Computed values

We ran GGA-PBE on monoclinic In6PAs2Sb3 (Cm, #8) (+0.5% biaxial strain in the (100) plane) and found that its computed energy gap is 0.00 eV. When Sn2GeSi (Pmm2) (+3% biaxial strain in the (001) plane, other dimensions held) is calculated with LDA, the computed energy gap is 0.00 eV. We ran WC on orthorhombic HfWO5 (Pmn2_1, #31) and found that its computed energy gap is 0.69 eV. When hexagonal Ir2NiCu (P-6m2, #187) is calculated with GGA-PBE, the computed energy gap is 0.00 eV. When NaLiCo2O4 (Pmm2) (-1.6% uniaxial strain along [001]) is calculated with GGA-PBEsol, the computed energy gap is 0.00 eV. When a free-standing 2D crystal of Cd3ZnI8 is calculated with HSE06@PBE, the computed energy gap is 3.19 eV. We ran GGA-PBEsol on Zn6S2SeTe3 (Cm) and found that its computed energy gap is 1.03 eV. When NbW2Si6 (C222) (+1% uniaxial strain along [100]) is calculated with LDA, the computed energy gap is 0.00 eV. When tetragonal NaLaZr2O6 (P4/mmm, #123) is calculated with GGA-PBEsol, the computed energy gap is 3.12 eV. When Ta2NbCo9 (P-3m1) (+3% uniaxial strain along [11-20]) is calculated with GGA-PBEsol, the computed energy gap is 0.00 eV. When a free-standing 2D crystal of In3GaS4 (+1% biaxial strain in its plane) is calculated with HSE03, the computed energy gap is 2.52 eV. We ran HSE06@PBE on orthorhombic K2Se3 (Cmc2_1, #36) and found that its computed energy gap is 1.29 eV.